Calculated properties

crystal & space group & case & theory & calculated VBM–CBM gap [eV] & experiment \\
\hline
K$_{2}$Sr$_{3}$I$_{8}$ & C2/m & start: HSE06 & GW (G₀W₀@HSE06) & 6.65 & - \\
LiScSn$_{2}$ & P4/mmm & - & r2SCAN & 0.00 & - \\
scheelite-type BaMoO4 & I41/a & - & evGW0 & 6.96 & optical gap 4.5 eV (scheelite, powder, ball-milled 5 h at 500 rpm, crystallite size 24 nm, UV-Vis absorption) \\
Lu2Se2S & Fddd & - & r2SCAN+rVV10 & 1.56 & - \\